First-principles data

Q: What does PBEsol give for Gd$_3$C (No. 71)?
A: The DOS within ~0.2 eV of E$_F$ is 1.079 states/eV per atom, the avg. Fermi velocity v$_F$ is 2.506 10⁵ m/s, the spin polarization near E$_F$ is -19.95 %, the modulus of rigidity (Hill average) is 28.87 GPa, the Hill Young's modulus E$_H$ is 72.58 GPa and the maximum atom-resolved spin moment is 7.083 Bohr magnetons.

Q: What does HSE06 give for FeP (No. 109) (remark: doubtful)?
A: The min. optical phonon freq. at Γ (imag. as negative) is 144.8 cm-1.

Task: estimate the PBEsol result for LaNiZn (No. 129).
Answer: out-of-plane (c-axis) ρλ product 26.47 10⁻¹⁶ Ω m²

Q: What does r2SCAN give for Zn$_3$TiRh$_4$ (No. 123)?
A: The min. optical phonon freq. at Γ (imag. as negative) is 100.2 cm-1.

Q: What does PET-OMat-S (machine-learned potential) give for Ti3In2 (R-3m) (remark: without LO-TO splitting)?
A: The maximum zone-center phonon frequency (no LO-TO splitting) is 230 cm-1.

Task: estimate the rev-vdW-DF2 result for SnPbSeTe (No. 26).
Answer: computed band gap 0.40 eV

Task: estimate the PBEsol result for ScFe (Pm-3m).
Answer: formation energy -0.05 eV atom⁻¹

Q: What does r²SCAN+rVV10 give for HfSn$_2$GeO$_8$ (No. 65)?
A: The formation energy is -2.35 eV atom⁻¹.

Q: What does PBEsol give for WP4 (C2/m)?
A: The longitudinal wave velocity of the polycrystalline aggregate is 6.723 km/s, the shear sound speed (polycrystalline) is 3.966 km/s and the Debye temperature from elastic wave velocities is 518.0 K.

Task: estimate the mBEEF result for PtNiAl$_2$ (No. 123).
Answer: formation energy -0.96 eV atom⁻¹

Task: estimate the PBEsol result for SnB$_2$TiS$_6$ (No. 148) (-0.5% equibiaxial strain in (0001)) (remark: doubtful: the gap is so narrow that the bands may be crossed or inverted).
Answer: computed band gap 0.11 eV

Task: estimate the v2-sregTM result for In$_4$NPAs$_2$ (No. 160).
Answer: DOS within ~0.2 eV of E$_F$ 0.086 states/eV per atom